Formula; Symmetry; System; Functional; Surface energy [J/m²]
LaO12Sb5; R-3m; (0001) slab, half a layer of La termination above Sb; DFT (r2SCAN); 1.49
Al5Co6Si; Cmmm; (010) slab, Co2Al2 termination above Co2AlSi; DFT (r2SCAN); 2.19
Ca2CoSbO6; P21/c; (010) surface, ending in 2 O over Ca; r2SCAN+U; 1.25
Bi2O5Sr2; P2_1/m; (100) slab, O termination above Bi; DFT (r2SCAN); 0.18
Fe2Rb4S5; P-1; (01-1) slab, Rb termination above 2 Rb; r2SCAN+rVV10; 0.28
H2KN; P2_1/m; (111) slab, H termination above N; r2SCAN+rVV10; 0.21
AuBe; P213; (100) surface, ending in AuBe over AuBe; DFT (r2SCAN); 1.15
V7S12; C2/m; (001) surface, ending in 3 S over 3 V, 3 S and V; r2SCAN+rVV10; 0.21